DFT results

We ran r²SCAN on LaSn (No. 63) and found that its cell volume per atom is 32.3 Å^3/atom.

We ran HSE on a MnAl(100) slab (No. 51) (film thickness 21.3 Å) (remark: doubtful: it includes the strain energy of another functional's geometry) and found that its γ_surf is 1.24 J m-2.

We ran MACE-MPA-0 (machine-learned potential) on a neutral In interstitial (In_i) in ordered InAs0.4Sb0.6 (No. 12) (30-site supercell, all Δμ = 0 relative to the elemental phases) and found that its E_form is 0.50 eV.

We ran DFT-LDA on a ZrNb2MoN4(11-20) slab (No. 156) (film thickness 4.5 Å) and found that its workfunction is 3.63 eV.